Calculated properties

| Compound | System | Theory | Shortest Mo–O bond length [Å] | max. Mo-O bond distance [Å] | Shortest Mo–Mo bond [Å] | Longest Mo-Mo bond distance [Å] | Mo–O(ads) bond length [Å] |
|---|---|---|---|---|---|---|---|
| Mo(110)-(2×1)-O (θ = 1/2, 3-fold hollow sites) | surface Mo atom (bonded to 2 O and 10 Mo, and to O of the adsorbate; 1.1 Å below the adsorbate-free surface's top heavy atom) beside intact adsorbed EtOH, coverage 0.89 × 10¹⁴ cm⁻² | r2SCAN+rVV10 | 2.04 | 2.09 | 2.60 | 3.17 | 2.38 |